Computed values

A (101)-oriented surface of Ca2Pt2Ge (C2/c) was studied in DFT-r2SCAN, where its γ_surf equals 0.95 J/m2.
Mn2Ni (I4/mmm) was studied in DFT-r2SCAN, where its magnetization M equals 0.00 μB per atom.
Mn5Ga6 (C2/m) was studied in DFT-r2SCAN, where its shear modulus of elasticity equals 48 GPa and its elastic modulus equals 120 GPa.
Within r2SCAN+DMFT at 600 K, paramagnetic, Sc4TiN5 (I4/mmm) is found to have a correlation-induced mass enhancement calculated with DMFT of 1.09, a coefficient of the T-linear electronic heat capacity per formula unit in DMFT of 3.7 mJ/(mol K²), an instantaneous on-site magnetic moment m_inst (DMFT) of 1.341 μ_B, a long-lived local magnetic moment (DMFT) of 0.07 μ_B and a paramagnetic DMFT band gap of 0.0 eV.
Within DFT-r2SCAN, Ag2GaAlS4 (I-4) is found to have a shear modulus of elasticity of 20 GPa and an elastic modulus of 55 GPa.
Hf2BeSi (P21/m) was studied in DFT-r2SCAN, where its formation energy per atom equals -0.65 eV per atom.
Within DFT-r2SCAN, Ba2CuScO4 (P4/mmm) is found to have a bulk elastic modulus of 97 GPa.
Within r2SCAN+rVV10, a (01-2)-oriented surface of C7H2N2S2F3 (P-1) is found to have a γ_surf of 0.15 J/m2.